Calculated properties

formula & symmetry & case & method & remark & ΔE$_{f}$ [eV] \\
\hline
Mo$_{5}$V$_{3}$ & No. 229 & $\mathrm{Va_{V}}^{0}$, 32-atom cell, Mo-rich & HSE06 & doubtful: it includes the strain energy of another functional's geometry & 4.2 \\
MoCs$_{2}$F$_{6}$ & No. 164 & $\mathrm{H_{i}}^{0}$, 27-atom cell, from the pure elements & PBEsol & - & 0.9 \\
ordered Sn$_{0.8}$Ge$_{0.2}$Te & No. 12 & $\mathrm{Va_{Sn}}^{0}$ (site 2 of 2), 30-atom cell, from the pure elements & SevenNet-l3i5 (machine-learned potential) & - & 0.4 \\
ZnCuPt$_{2}$ & No. 123 & $\mathrm{Zn_{Pt}}^{0}$, 32-atom cell, from the pure elements & OFR2 & doubtful: it includes the strain energy of another functional's geometry & -0.1 \\
In2Al4AsSb5 & P1 & neutral Sb-on-In antisite (next to 1 As and 3 Sb), 24-atom cell, from the pure elements & PBEsol & - & 1.3 \\
Sn$_{3}$Ge$_{4}$ & No. 8 & $\mathrm{Va_{Ge}}^{0}$ (site 4 of 8), 42-atom cell, Sn-rich & MACE-MPA-0 (machine-learned potential) & - & 1.1 \\
ZrHf$_{4}$Se$_{5}$Te$_{5}$ & No. 156 & $\mathrm{Va_{Hf}}^{0}$ (site 2 of 4), 45-atom cell, from the pure elements & optB86b-vdW & doubtful: it includes the strain energy of another functional's geometry & 4.5 \\
MgYbGe & No. 62 & $\mathrm{Va_{Yb}}^{0}$, 24-atom cell, from the pure elements & r2SCAN & doubtful & 2.2 \\
Pb$_{6}$S$_{2}$Se$_{3}$Te & No. 2 & $\mathrm{Va_{Se}}^{0}$ (site 2 of 2), 36-atom cell, from the pure elements & HSE06 & doubtful: it includes the strain energy of another functional's geometry & 2.3 \\
Gd3BiO7 & Cmcm & neutral O vacancy (site 1 of 4), 44-atom cell, from the pure elements & MACE-MPA-0+D3(BJ) (machine-learned potential) & - & 1.8 \\
NiAgAl3 & P3m1 & neutral Ag-on-Ni antisite, 45-atom cell, from the pure elements & LDA & doubtful: it includes the strain energy of another functional's geometry & 1.4 \\
AgCs$_{2}$As & No. 63 & $\mathrm{Va_{As}}^{0}$, 32-atom cell, from the pure elements & WC & doubtful: it includes the strain energy of another functional's geometry & 3.2 \\
AlGa$_{5}$In$_{2}$P$_{8}$ & No. 156 & $\mathrm{In_{Ga}}^{0}$ (site 3 of 5), 48-atom cell, from the pure elements & HSE06 & doubtful: it includes the strain energy of another functional's geometry & 0.4 \\
SnSi$_{2}$As$_{4}$ & No. 111 & $\mathrm{Va_{As}}^{0}$, 28-atom cell, from the pure elements & LDA & doubtful: it includes the strain energy of another functional's geometry & 1.7 \\
Rh$_{5}$IrS$_{8}$ & No. 119 & $\mathrm{C_{i}}^{0}$, 28-atom cell, from the pure elements & r2SCAN-L & doubtful: it includes the strain energy of another functional's geometry & 2.7 \\
CoPtNiSi6 & P3m1, no. 156 & neutral V_Ni, 36-atom cell, from the pure elements & LAK & doubtful: it includes the strain energy of another functional's geometry & 2.8 \\
Au$_{2}$Sr$_{2}$PAs & No. 187 & $\mathrm{P_{As}}^{0}$, 24-atom cell, from the pure elements & revTPSS & doubtful: it includes the strain energy of another functional's geometry & 0.0 \\
SrNiCu2 & R3m & neutral Sr vacancy, 32-atom cell, from the pure elements & PBEsol & - & 2.9 \\
Zr$_{3}$Hf$_{2}$N$_{4}$ & No. 164 & $\mathrm{Va_{Zr}}^{0}$ (3-fold site), 36-atom cell, from the pure elements & r2SCAN & - & 3.5 \\
Sr$_{7}$Ba$_{2}$ & No. 162 & $\mathrm{Ba_{Sr}}^{0}$ (next to 6 Ba and 6 Sr), 27-atom cell, Ba-rich & r2SCAN & - & 0.1 \\
KAs$_{4}$O$_{6}$Br & No. 191 & $\mathrm{Va_{As}}^{0}$, 36-atom cell, from the pure elements & HSE06 & doubtful & 6.5 \\
Ta4Nb2C3 & P3m1 & neutral Nb vacancy (site 2 of 2), 36-atom cell, from the pure elements & SCAN+rVV10 & doubtful: it includes the strain energy of another functional's geometry & 5.2 \\
In$_{5}$P$_{2}$AsSb$_{2}$ & No. 8 & $\mathrm{Va_{In}}^{0}$ (next to 2 As and 2 P), 30-atom cell, from the pure elements & PBEsol & doubtful: it includes the strain energy of another functional's geometry & 3.5 \\
Sb$_{3}$AsTe$_{3}$ & No. 12 & $\mathrm{Li_{i}}^{0}$, 42-atom cell, from the pure elements & r2SCAN+D3(BJ) & - & -0.8 \\